r2SCAN+rVV10 gives the reaction Ru(EtCp)2 → C14H17Ru* + H* (by C-H scission; Ru(EtCp)2 = bis(ethylcyclopentadienyl)ruthenium) at a full inhibitor layer of (dimethylamino)trimethylsilane (bound by SiMe3(NMe2) → SiC5H14N* + ½ H2; 2.0 per nm²) on bare tungsten(110) (1.48 nm² cell) (remark: not checked against measurements; the inhibitors move aside, over an unknown barrier) a ΔE_TS (vs. separated reactants) of 0.89 eV, a barrier height measured from the adsorbed state of 1.54 eV, a TS energy on the inhibited surface relative to that on the uninhibited surface, each at its best site of 4.91 eV and a reaction energy with the products still adsorbed, referenced to the separated reactants of -0.66 eV.

harmonic transition-state theory on optB88-vdW//rev-vdW-DF2 gives the reaction Ti(Cp)* → Ti(cyclo[CCHCHCHCH])* + H* on Si-terminated TiSi(210) (axes b < c < a) (remark: the same calculation in rev-vdW-DF2 missed its lab check on barriers; the barrier may be too low, as DFT didn't follow the whole path) a log10 of the forward rate constant in s⁻¹ at 200 °C of 2.7, a log10 of the forward rate constant in s⁻¹ at 300 °C of 4.4, a log10 of the forward rate constant in s⁻¹ at 400 °C of 5.6 and a log₁₀(k_−1/s⁻¹), reverse step, per site with θ = 1 for each reacting adsorbate, T = 300 °C of 6.6.

PBE0-D3(BJ) gives gaseous LaCp2(NEtMe) a shortest centre–ligand La–C bond length of 2.781 Å, a longest lanthanum-carbon distance from centre to ligand of 2.861 Å, a central-atom-to-ligand La-N distance of 2.264 Å, an intrinsic atomic orbital charge on the central La of 1.14 e and a Bader partial charge on the La centre of 1.92 e.

r2SCAN+rVV10 gives wurtzite AlN with Mg on 16.7% of the cation sites and Ta on 8.33% of the cation sites ((0001) film at -3% biaxial strain, one quasi-random Al36Mg8Ta4N48 cell) (remark: not checked against measurements) an a lattice parameter of 3.084 Å and a c-axis lattice constant of 5.133 Å.